At the GGA-PBEsol level, Ru self-diffusion along the coincidence interface of Ru(0001) with Ti(0001) (16:13 lattice match, 13.9° rotation, strains of 2.2% and 2.2% in Ti) (remark: the same calculation in r2SCAN missed its lab check; an idealized interface; metastable, as the host can rebuild around the defect) shows a formation energy of a Ru vacancy, E_f^vac of 2.37 eV and an E_f(Ru_i) of 0.11 eV.
At the RPBE level, Ru self-diffusion along the coincidence interface of Ru(0001) with β-Si3N4(0001) (matched at 25:3 surface cells, rotated by 30°, Si3N4 strained by 2.6% and 2.6%) (remark: the same calculation in r2SCAN missed its lab check; an idealized interface) shows a formation energy of a Ru vacancy, E_f^vac of 0.94 eV and an E_f(Ru_i) of 1.76 eV.